Computed values

In8Te2Se3S3 (Cm, monoclinic)
functional: PET-OMat-S+D3(BJ) (machine-learned potential)
bulk modulus K: 26 GPa

TaZr3Si2Ge2 (Pm, monoclinic)
functional: PBE
average volume per atom: 17.7 Å³ per atom

Ni-Au compound Ni7Au (P4/mmm, tetragonal), (001) in-plane biaxial strain of -4.5%
functional: SevenNet-l3i5 (machine-learned potential)
average volume per atom: 11.3 Å³ per atom

ZnTiO3 (zinc titanium oxide) (Pna21, orthorhombic), (001) in-plane biaxial strain of -1.5%
functional: PET-OMat-S+D3(BJ) (machine-learned potential)
remark: without LO-TO splitting
top zone-centre optical mode: 769 cm^-1